Simulation summary

1. orthorhombic BaY2S4 (Pnma): r²SCAN+rVV10 √⟨u_a²⟩ of Ba at 298 K 0.094 angstrom, Ba rms displacement from equilibrium along b, ⟨u_b²⟩^(1/2), at 298 K 0.087 angstrom, 298 K rms displacement ⟨u_c²⟩^(1/2) of barium atoms 0.097 angstrom, √⟨u_a²⟩ of Y at 298 K 0.089 angstrom, Y rms displacement from equilibrium along b, ⟨u_b²⟩^(1/2), at 298 K 0.082 angstrom, 298 K rms displacement ⟨u_c²⟩^(1/2) of yttrium atoms 0.085 angstrom
2. InSn2Se4 (I-42d): r²SCAN+rVV10 In-projected mean phonon frequency 108 cm^-1, Sn-projected mean phonon frequency 93 cm^-1, Se-projected mean phonon frequency 116 cm^-1
3. InGa2N3 (Cmc21), at 300 K: r2SCAN meta-GGA phonon frequency at 50% of cumulative κ_lat (grain size 100 nm) 132 cm^-1, phonon frequency at 90% of cumulative κ_lat (grain size 100 nm) 230 cm^-1
4. Bi2Fe2O7 (Fd-3m): r²SCAN+U (remark: has imaginary modes; may be too low, without LO-TO splitting) largest phonon frequency in the Brillouin zone 528 cm^-1
5. Ba2GeS3F2 (Pnma), at 300 K: r2SCAN meta-GGA phonon frequency below which 50% of the heat is carried 40 cm^-1, phonon frequency below which 90% of the heat is carried 106 cm^-1
6. La6Mg23P (Fm-3m): r2SCAN meta-GGA electrical resistivity at 300 K 110 μΩ cm
7. rhombohedral MgFe2SnO6 (R3), evaluated at temperature T = 300 K: r²SCAN+U median free path of the heat carriers 78 nm, median velocity of the phonons responsible for heat conduction 3.9 km s⁻¹, median phonon lifetime (heat-carrying modes) 16 ps
8. swedenborgite NaBe4SbO7, free holes: HSE06 with spin–orbit coupling thermoelectric power at 600 K and a carrier density of 1e+18 cm⁻³ 817 μV/K, thermoelectric power at 600 K and a carrier density of 1e+19 cm⁻³ 619 μV/K, thermoelectric power at 600 K and a carrier density of 1e+20 cm⁻³ 421 μV/K, thermoelectric power at 600 K and a carrier density of 1e+21 cm⁻³ 223 μV/K
9. tetragonal Sr10MgRu4O20 (I4/m): r2SCAN meta-GGA 298 K rms displacement ⟨u_c²⟩^(1/2) of strontium atoms 0.068 angstrom, 298 K rms displacement ⟨u_⊥c²⟩^(1/2) of strontium atoms 0.085 angstrom, 298 K rms displacement ⟨u_c²⟩^(1/2) of magnesium atoms 0.078 angstrom, 298 K rms displacement ⟨u_⊥c²⟩^(1/2) of magnesium atoms 0.062 angstrom, 298 K rms displacement ⟨u_c²⟩^(1/2) of ruthenium atoms 0.058 angstrom, 298 K rms displacement ⟨u_⊥c²⟩^(1/2) of ruthenium atoms 0.051 angstrom
10. orthorhombic LaGaOSe2 (Pca21), negative charge carriers (e⁻): r²SCAN with spin–orbit coupling maximum PF/τ at room temperature 4.1 ×10¹⁰ W/(m K² s), maximum PF/τ at 600 K 8.0 ×10¹⁰ W/(m K² s), maximum PF/τ at 900 K 13 ×10¹⁰ W/(m K² s)
11. orthorhombic MnTa2S5 (Cmcm): r²SCAN+rVV10 (remark: has imaginary modes; may be too low, without LO-TO splitting) largest phonon frequency in the Brillouin zone 403 cm^-1
12. orthorhombic CrAsS3 (Pnma), evaluated at temperature T = 300 K: r²SCAN+rVV10 median vg (heat carriers, lowest-κ direction) 1.6 km s⁻¹, median lifetime of heat-carrying phonons along the direction of lowest thermal conductivity 30 ps